monoclinic HfO2, complex formed by a scandium-for-hafnium substitution and a sulfur-for-oxygen substitution, charge 0, spin 1/2, on the O site with 3 Hf at a mean 2.08 Å, about C1 symmetry, nucleus: O with 3 Hf at 2.07 to 2.13 Å, 2.62 Å from the atom with the most spin
functional: r2SCAN on HSE06 geometries
remark: this charge is never the stable one; in a test radical the isotropic part was over 25% off the all-electron value
isotropic part of the ¹⁷O hyperfine tensor: -6.12 MHz
axial component of the ¹⁷O hyperfine tensor, (A∥ − A_iso)/2: -4.45 MHz